Calculated properties

crystal  system  functional  remark  number of cleaved back bonds in the supercell
rearranged, initially bare monoclinic HfO2(001) surface at an adsorbed HBr coverage of 5.7 nm⁻²  lateral cell area of 1.05 nm²  r²SCAN+rVV10  a rebuilt layer, which a real surface needn't reach  5